Simulation summary

Mo(C6H6)2 adsorbed on bare W(110), coverage 0.88 per nm², intact; r2SCAN+rVV10 (remark: partly dissociated, with a bond stretched by over 18%); closest bonding distance of adsorbate Mo to surface W: 2.72 angstrom; closest bonding distance of adsorbate C to surface W: 2.19 angstrom; closest bonding distance of adsorbate H to surface W: 1.87 angstrom; largest change in d(Mo–C) from the free to the adsorbed molecule: 1.400 angstrom; largest change in d(C–H) from the free to the adsorbed molecule: 0.193 angstrom; largest Δd(C-C) on adsorption: 0.079 angstrom